Calculated properties

Q: What does r2SCAN meta-GGA give for Pd13Mg4La6 [No. 229]?
A: The states at the Fermi level per eV per atom of its element (La 5d) is 0.56, the states at the Fermi level per eV per atom of its element (La 4f) is 0.047 and the states at the Fermi level per eV per atom of its element (Pd 4d) is 0.086.

Task: estimate the r²SCAN+rVV10 result for C15H13NO5 [P1].
Answer: electrons per atom (filled shells, N 2p) 1.9 and band centre from the valence band top (filled shells, N 2p) -7.90 eV